First-principles data

We ran r2SCAN+rVV10 on RuI3 [P-31m] and found that its density of states within about 0.2 eV of the Fermi level is 0.792 states/eV per atom, its spin polarisation near the Fermi level is -72.74 %, its shear modulus (Hill average) is 9.56 GPa, its Young's modulus (Hill average) is 24.25 GPa, its elastic constant C11 is 53.08 GPa and its elastic constant C12 is 14.76 GPa.
When AgCu$_2$I$_4$ [P$\bar{4}$2m, tetragonal] (biaxially strained by +2% in the (110) plane) is calculated with HSEsol, the density of states within about 0.2 eV of the Fermi level is 0.589 states/eV per atom.
We ran r²SCAN on Ru2AgCu3 [Amm2] and found that its density of states within about 0.2 eV of the Fermi level is 1.050 states/eV per atom.
When AlAsS$_2$ [P2/c, monoclinic] is calculated with GGA-PBEsol, the density of states within about 0.2 eV of the Fermi level is 0.159 states/eV per atom.
When Mn$_3$FeHg$_2$Al$_2$ [Fmmm, orthorhombic] is calculated with LDA (VWN), the density of states within about 0.2 eV of the Fermi level is 0.671 states/eV per atom, the spin polarisation near the Fermi level is -33.46 % and the largest spin moment on one atom is 2.729 μB.
We ran SCAN on MoPd$_4$Ag [Pmmm, orthorhombic] and found that its density of states within about 0.2 eV of the Fermi level is 0.556 states/eV per atom.
We ran HSE on Au5Zn4Pb [P4/mmm] and found that its density of states within about 0.2 eV of the Fermi level is 0.236 states/eV per atom.
When Ir$_2$Co$_3$Rh [Pmm2, orthorhombic] is calculated with WC, the density of states within about 0.2 eV of the Fermi level is 1.341 states/eV per atom, the spin polarisation near the Fermi level is -21.00 % and the largest spin moment on one atom is 1.714 μB.
We ran r²SCAN on Mo$_3$Co$_2$Cu$_3$ [R32, rhombohedral] (at the lattice parameters of Mo$_3$Rh$_2$Cu$_3$) and found that its density of states within about 0.2 eV of the Fermi level is 0.637 states/eV per atom, its spin polarisation near the Fermi level is -19.51 %, its shear modulus (Hill average) is 51.34 GPa, its Young's modulus (Hill average) is 137.3 GPa, its elastic constant C11 is 215.5 GPa and its elastic constant C12 is 87.08 GPa.
We ran GGA-PBEsol on Cr$_2$Co$_5$Ni [I4/mmm, tetragonal] (remark: doubtful) and found that its density of states within about 0.2 eV of the Fermi level is 0.981 states/eV per atom, its spin polarisation near the Fermi level is -64.93 % and its largest spin moment on one atom is 1.552 μB.
We ran r2SCAN+SOC on Cu$_4$AgAl$_5$ [P4/mmm, tetragonal] (ε = +2.4% along [110], all other strain components zero) and found that its density of states within about 0.2 eV of the Fermi level is 0.292 states/eV per atom.
When Al3Cu4 [I4/mmm] (+1% uniaxial strain along [001], other dimensions held) is calculated with optPBE-vdW, the density of states within about 0.2 eV of the Fermi level is 0.201 states/eV per atom.
We ran GAM on La$_5$SeP$_4$ [R$\bar{3}$m, rhombohedral] and found that its density of states within about 0.2 eV of the Fermi level is 0.440 states/eV per atom.
We ran rev-vdW-DF2 on MoPt$_2$ [Immm, orthorhombic] (pressure: 12 GPa) and found that its density of states within about 0.2 eV of the Fermi level is 0.582 states/eV per atom and its mean Fermi velocity is 5.603 10⁵ m/s.
When SrPdAgAsSb [P4/nmm, tetragonal] is calculated with r2SCAN+SOC, the density of states within about 0.2 eV of the Fermi level is 0.412 states/eV per atom.
When PtTaNbTe6 [Cm] (-3% biaxial strain in the (001) plane) is calculated with HSE12s, the density of states within about 0.2 eV of the Fermi level is 0.176 states/eV per atom.
When TiMo$_3$ [R$\bar{3}$m, rhombohedral] ((11$\bar{2}$0)-plane biaxial strain: +3%, cell clamped out of plane) is calculated with r²SCAN, the density of states within about 0.2 eV of the Fermi level is 0.824 states/eV per atom, the mean Fermi velocity is 5.117 10⁵ m/s, the energy relative to the unstrained cell is 40.07 meV/atom and the mean in-plane stress, positive in tension is 13.21 GPa.
When CsCl-type RuAl is calculated with MS2, the density of states within about 0.2 eV of the Fermi level is 0.784 states/eV per atom and the mean Fermi velocity is 5.586 10⁵ m/s.
We ran SCAN+rVV10 on Pt$_7$Al [Fm$\bar{3}$m, cubic] (+1% [111] uniaxial strain) (remark: doubtful: the average over energy may be far from the value at the Fermi level itself, and can even change the other way) and found that its density of states within about 0.2 eV of the Fermi level is 1.004 states/eV per atom.
We ran HSE on In$_7$Te [Fm$\bar{3}$m, cubic] (remark: doubtful: the k-mesh, or the interpolation on it, may be too coarse) and found that its density of states within about 0.2 eV of the Fermi level is 0.392 states/eV per atom.
When Ti$_3$S$_4$SeTe [P3m1, trigonal] (pressure: 8 GPa) is calculated with LDA, the density of states within about 0.2 eV of the Fermi level is 0.349 states/eV per atom.
We ran GGA-PBEsol on La$_2$Pd$_3$CuGa$_4$ [P$\bar{4}$m2, tetragonal] (ε = -2.4% along [100], all other strain components zero) (remark: doubtful) and found that its density of states within about 0.2 eV of the Fermi level is 0.613 states/eV per atom and its energy relative to the unstrained cell is 5.773 meV/atom.
When VSn$_2$S$_3$Te$_2$Se [Cm, monoclinic] is calculated with r2SCAN+rVV10 (remark: doubtful), the density of states within about 0.2 eV of the Fermi level is 0.290 states/eV per atom.
When Co5Ni3Pt2 [Amm2] is calculated with GGA-PBEsol, the density of states within about 0.2 eV of the Fermi level is 1.009 states/eV per atom, the spin polarisation near the Fermi level is -68.47 % and the largest spin moment on one atom is 1.815 μB.